Formula; Space group; System; Functional; Remark; Result
Sr₂MgAu₇; P-4m2; -; DFT (r2SCAN); -; "imaginary part of the interband dielectric function at 3 eV 6.4; imaginary part of the interband dielectric function at 5 eV 5.4"
Er₂S₃; P2₁/m; -; DFT (r2SCAN); -; "effective hole mass mh parallel to [10−1] 0.34 m₀; effective mass of holes in the b direction 1.9 m₀; m*h (2° off [101]) 2.3 m₀"
Ti₂Mn₃Al; P6₃/mmc; -; DFT (r2SCAN); -; bulk resistivity times mean free path along the axis where the product is largest 25.5 ×10⁻¹⁶ Ω m²
Fe3Ir4; I4/mmm; -; DFT (r2SCAN); -; net spin moment 0.40 μB per atom
CsCeCu₂Cl₈; C2/m; -; hybrid DFT (HSE06); -; calculated VBM–CBM gap 2.18 eV
LaNp₂O₆; P-1; -; r2SCAN+U; -; "absolute difference between majority- and minority-spin VBM energies 1.43 eV; opposite-spin CBM relative to the overall CBM 0.92 eV"
Ti₃Cu; P4/mmm; -; DFT (r2SCAN); -; "volume-specific absorption cross-section σ_abs/V of a small sphere in H₂O (400–700 nm) 16 μm²/μm³; volume-specific absorption cross-section σ_abs/V of a small sphere in H₂O (700–1350 nm) 3.6 μm²/μm³"
ScMg₂HfPd₄; R-3m; -; DFT (r2SCAN); -; "volume-specific absorption cross-section σ_abs/V of a small sphere in H₂O (400–700 nm) 31 μm²/μm³; volume-specific absorption cross-section σ_abs/V of a small sphere in H₂O (700–1350 nm) 4.4 μm²/μm³"
Sr2GaTaO6; I4/m; -; r2SCAN shifted to the HSE06 gap; -; "zero-frequency electronic refractive index 1.99; high-frequency dielectric constant 3.96; 589 nm refractive index 2.03; birefringence Δn at long wavelengths 0.007; Δn at 589 nm 0.007; Abbe number (νd) 41"
NiRh2Pt6; C2/m; -; DFT (r2SCAN); -; formation enthalpy -0.04 eV per atom
Zr₄FeCo; I422; -; DFT (r2SCAN); metallic, and in good metals electrons carry most of the heat; "B/G ratio 3.47; speed of sound (longitudinal) 4.65 km/s; S-wave velocity VS 2.12 km/s; mean sound speed 2.39 km/s; Debye temperature TD 268 K; minimal lattice thermal conductivity (k_min) 0.70 W m⁻¹ K⁻¹"
K5LiGe2O7; P21/c; -; DFT (r2SCAN); -; atomic volume 16.4 Å³ per atom
MgIn₁₂Bi₃; P4/mmm; -; DFT (r2SCAN); -; "ħω_p 5.67 eV; root-mean-square Fermi velocity 8.90 ×10⁵ m/s; figure of merit ρ0λ 14.9 ×10⁻¹⁶ Ω m²; ħω_p,min 5.50 eV; max. plasma freq. 6.00 eV; resistivity–mean free path product along the best axis 14.4 ×10⁻¹⁶ Ω m²"
Na₃Np₄O₁₂; R-3; Mössbauer hyperfine parameters of 237Np; DFT (r2SCAN); -; average isomer shift relative to NpAl₂ -40 mm/s
CuAsS2; Pna21; -; r2SCAN+SOC; -; "valence-band spin splitting Δv 6 meV; valence-band spin-splitting coefficient α 0.09 eV Å; conduction-band spin splitting Δc 0.00 meV; conduction-band spin-splitting constant α 0.07 eV Å"
Ca₃Ni₄Ga₇; C2/m; -; DFT (r2SCAN); -; "volume-specific absorption cross-section σ_abs/V of a small sphere in H₂O (400–700 nm) 18 μm²/μm³; volume-specific absorption cross-section σ_abs/V of a small sphere in H₂O (700–1350 nm) 4.7 μm²/μm³"
BaSrAuAs; F-43m; -; r2SCAN+rVV10; -; "average net Bader charge per Ba atom 1.27 e; average net Bader charge per Sr atom 1.42 e; average net Bader charge per Au atom -1.04 e; average net Bader charge per As atom -1.65 e"
RaPu(PO₄)₂; C2/c; -; r2SCAN+U; -; "minimum P–O interatomic distance 1.54 angstrom; minimum Pu–O interatomic distance 2.32 angstrom; minimum Ra–O interatomic distance 2.88 angstrom"
Fe₄RhPt; F-43m; -; DFT (r2SCAN); -; "imaginary part of the interband dielectric function at 3 eV 21; imaginary part of the interband dielectric function at 5 eV 7.0"
IrAu₃Zn₄; P4/mmm; -; DFT (r2SCAN); -; N(EF) 0.24 per eV per atom
CaLa₂ScTe₄; P2/m; -; r2SCAN+rVV10; -; formation enthalpy -1.68 eV per atom
skutterudite EuFe₄Sb₁₂; -; -; DFT (r2SCAN); -; "centre of gravity of the occupied Sb 5s states with respect to the Fermi energy -9.35 eV; antimony 5p occupation number per atom 3.3; centre of gravity of the occupied Sb 5p states with respect to the Fermi energy -3.13 eV"
AgInSbSe₄; Imma; -; r2SCAN+rVV10; -; "colour parameter L* 65; CIELAB a* 0.00; CIELAB yellow-blue coordinate b* -6; chroma C* 6"
Ba₄PuS₆; R-3c; -; r2SCAN+rVV10; -; calculated VBM–CBM gap 1.03 eV
CaYCuS₃; Pnma; -; DFT (r2SCAN); -; "minimum Cu–S interatomic distance 2.30 angstrom; minimum Y–S interatomic distance 2.70 angstrom; minimum Ca–S interatomic distance 2.88 angstrom"
C₈H₁₂CuN₄O₆V₂; P2₁/c; -; r2SCAN+rVV10; -; "electron eff. mass (20° off the (100) normal) 6.2 m₀; electron mass parallel to the b-axis 25 m₀"
Ba₂ZnS₃; Pnma; -; r2SCAN+rVV10; -; B0 49 GPa
CaCu₁₀In; Pmmm; -; DFT (r2SCAN); -; "volume-specific absorption cross-section σ_abs/V of a small sphere in H₂O (400–700 nm) 23 μm²/μm³; volume-specific absorption cross-section σ_abs/V of a small sphere in H₂O (700–1350 nm) 2.9 μm²/μm³"
SrHfP2; R3m; -; DFT (r2SCAN); -; "volume-specific absorption cross-section σ_abs/V of a small sphere in H₂O (400–700 nm) 16 μm²/μm³; volume-specific absorption cross-section σ_abs/V of a small sphere in H₂O (700–1350 nm) 3.8 μm²/μm³"
Tb2Ni3B6; Cmmm; -; DFT (r2SCAN); -; B0 197 GPa
Sc₈Ag₂Al; C2/m; -; DFT (r2SCAN); -; atomic volume 22.1 Å³ per atom
Cu₃AuS₂; R-3m; -; DFT (r2SCAN); -; formation enthalpy -0.12 eV per atom